According to r²SCAN, Tl₄GeS₄ [#9] has a formation energy of -0.5 eV per atom.